Calculated properties

[DFT (PBEsol)] gamma-MoC (P-6m2): total DOS at the Fermi energy = 0.203 states/eV per atom, mean carrier speed at the Fermi energy = 5.824 10⁵ m/s
[DFT (PBEsol)] Ti2S3O (Amm2): total DOS at the Fermi energy = 0.071 states/eV per atom